| compound | case | theory | mean-field Néel temperature T_N from energy mapping [K] |
|---|---|---|---|
| orthorhombic lanthanum chromite | transition: Néel | r2SCAN+U fit to orders, mean field | 243 |